Simulation summary

With BLYP, we obtain for ZnYAsO (R-3m) an orientationally averaged effective hole mass (harmonic average) of 0.322 m_e.